Simulation summary

r²SCANh gives PbZn7Ga16Ge8N32 (space group I-42m) a theoretical bandgap of 1.24 eV.